{"formula": "LaB₁₂H₁₂", "sg": "P31c, No. 159", "xc": "HSE06 hybrid DFT", "computed electronic band gap [eV]": 0.51}
{"formula": "IrSe₂F", "sg": "C2/m, No. 12", "xc": "r2SCAN meta-GGA", "mean Bader charge on iridium atoms [e]": 0.62, "mean Bader charge on selenium atoms [e]": 0.03, "mean Bader charge on fluorine atoms [e]": -0.68}
{"formula": "IrSrSbO₆", "sg": "P-31c, No. 163", "xc": "r2SCAN meta-GGA", "5d-projected electron count per Ir site in the occupied bands": 6.3, "barycentre of the filled part of the Ir 5d band referenced to the valence band edge Ev [eV]": -4.51, "5s-projected electron count per Sb site in the occupied bands": 0.7, "barycentre of the filled part of the Sb 5s band referenced to the valence band edge Ev [eV]": -8.77, "5p-projected electron count per Sb site in the occupied bands": 1.0, "barycentre of the filled part of the Sb 5p band referenced to the valence band edge Ev [eV]": -5.85}
{"formula": "Sc₆SbAs₃S₂", "sg": "C2/m, No. 12", "xc": "r2SCAN meta-GGA", "DOS at the Fermi level [per eV per atom]": 0.31}
{"formula": "InPbRbBr₆", "sg": "P-31c, No. 163", "xc": "r²SCAN+rVV10", "computed electronic band gap [eV]": 3.10}
{"formula": "SnMgLa₂O₆", "sg": "R-3, No. 148", "xc": "r2SCAN meta-GGA", "energy separation between the two highest valence bands [eV]": 0.08}
{"formula": "RbAlTe2", "sg": "I4/mcm", "xc": "r²SCAN+rVV10", "barycentre of the filled part of the Te 5p band referenced to the valence band edge Ev [eV]": -1.54}
{"formula": "Ir₅MnMg₂B₂", "sg": "P4/mbm, No. 127", "xc": "r2SCAN meta-GGA", "magnetic moment [Bohr magnetons per atom]": 0.00}
{"formula": "Zn₃Cu₃Ni₅", "sg": "P1, No. 1", "xc": "r2SCAN meta-GGA", "absorptive part of the interband relative permittivity at 3 eV": 11, "absorptive part of the interband relative permittivity at 5 eV": 8.4}
{"formula": "TiV6W", "sg": "Amm2", "xc": "r2SCAN meta-GGA", "magnetic moment [Bohr magnetons per atom]": 0.00}
{"formula": "C₃₂H₂₀Cu₂Mo₄N₄O₁₇", "sg": "P-1, No. 2", "xc": "r²SCAN+rVV10 shifted to the HSE06 gap", "refractive index at 589 nm for light polarized at 36° to a": 1.77, "n (λ = 589 nm, E at 43° to c)": 2.08, "n(589 nm) at 11° from the b axis": 2.19}
{"formula": "Pd5GaSe", "sg": "P4/mmm", "xc": "r2SCAN meta-GGA", "Pd 4d contribution to N(EF) in states per eV per Pd atom": 0.45, "Ga 4s contribution to N(EF) in states per eV per Ga atom": 0.041, "Ga 4p contribution to N(EF) in states per eV per Ga atom": 0.31, "Se 4p contribution to N(EF) in states per eV per Se atom": 0.66}
{"formula": "Ga₂ZnAu₂Sr", "sg": "P-3m1, No. 164", "xc": "r2SCAN meta-GGA", "second-order elastic constant C11 [GPa]": 146, "second-order elastic constant C12 [GPa]": 89.1, "second-order elastic constant C13 [GPa]": 33.4, "second-order elastic constant C33 [GPa]": 103, "second-order elastic constant C44 [GPa]": 17.0, "second-order elastic constant C14 [GPa]": 6.2}
{"formula": "V₆Fe₄Cu₃O₂₄", "sg": "P1, No. 1", "xc": "r²SCAN+U shifted to the HSE06 gap", "absorption threshold for vertical transitions at α = 1 μm⁻¹ [eV]": 3.37, "computed onset energy in excess of the band gap Eg [eV]": 0.10, "absorption threshold for vertical transitions at α = 10 μm⁻¹ [eV]": 3.56, "coefficient of direct absorption for 589 nm light [per μm]": 0.00, "ideal solar cell efficiency for a 0.5 μm thick absorber with direct absorption only [%]": 1.6}
{"formula": "ZnMgCa₅", "sg": "P4/mmm, No. 123", "xc": "r2SCAN meta-GGA", "absorptive part of the interband relative permittivity at 3 eV": 3.0, "absorptive part of the interband relative permittivity at 5 eV": 3.2}
{"formula": "Y2Mg2Cu15", "sg": "R-3m", "xc": "r2SCAN meta-GGA", "average QTAIM atomic volume of Y [Å^3]": 15.3, "average QTAIM atomic volume of Mg [Å^3]": 5.9, "average QTAIM atomic volume of Cu [Å^3]": 15.0}
{"formula": "MoOF₂", "sg": "Immm, No. 71", "xc": "r²SCAN+U+rVV10", "mean Bader charge on molybdenum atoms [e]": 2.46, "mean Bader charge on oxygen atoms [e]": -1.03, "mean Bader charge on fluorine atoms [e]": -0.71}
{"formula": "Ga₆La₁₂C", "sg": "R-3, No. 148", "xc": "r2SCAN meta-GGA", "DOS at the Fermi level [per eV per atom]": 0.61}
{"formula": "Mg₄LaBa", "sg": "F-43m, No. 216", "xc": "r2SCAN meta-GGA", "modulus of rigidity (G) [GPa]": 17.2, "Young's modulus of elasticity [GPa]": 43.2, "Poisson's ratio": 0.26, "D_calc [g/cc]": 3.34, "modulus of hydrostatic compression [GPa]": 29.5, "universal anisotropic index": 0.06}
{"formula": "BiAgSrSe₃", "sg": "P2₁/m, No. 11", "xc": "r²SCAN+rVV10", "volume per atom [Å^3/atom]": 27.0}
{"formula": "C₁₃H₁₄N₂O₂S", "sg": "P2₁, No. 4", "xc": "r²SCAN+rVV10", "electric field gradient (EFG) Vzz at sulfur nuclei [×10²¹ V/m²]": -1.57, "electric field gradient asymmetry η at the sulfur nucleus": 0.40, "S NQCC (absolute value) [MHz]": 2.64, "highest-frequency S NQR line [MHz]": 1.35}
{"formula": "ScCo2Ge", "sg": "Fm-3m", "xc": "r2SCAN meta-GGA", "3d-projected electron count per Sc site in the occupied bands": 2.2, "centroid of the occupied Sc 3d PDOS (EF = 0) [eV]": -2.56, "3d-projected electron count per Co site in the occupied bands": 7.9, "centroid of the occupied Co 3d PDOS (EF = 0) [eV]": -2.08, "4s-projected electron count per Ge site in the occupied bands": 1.4, "centroid of the occupied Ge 4s PDOS (EF = 0) [eV]": -9.87}
{"formula": "Ni₂AgSe₃", "sg": "P-3m1, No. 164", "xc": "r2SCAN meta-GGA", "ωp [eV]": 1.07, "vF,rms [×10⁵ m/s]": 3.02, "ρλ [×10⁻¹⁶ Ω m²]": 147, "minimum plasma energy ħω_p [eV]": 0.66, "Drude plasma energy (maximum over directions) [eV]": 1.23, "ρ0λ along the best axis [×10⁻¹⁶ Ω m²]": 116}
{"formula": "Mg₁₆CaBa₂", "sg": "R3m, No. 160", "xc": "r2SCAN meta-GGA", "remark": "metallic, and in good metals electrons carry most of the heat", "Pugh's ratio B/G": 1.58, "vl [km s⁻¹]": 5.05, "transverse elastic wave velocity vt [km s⁻¹]": 2.96, "Debye sound velocity vD [km s⁻¹]": 3.28, "Debye characteristic temperature [K]": 323, "minimal lattice thermal conductivity (k_min) [W/m-K]": 0.67}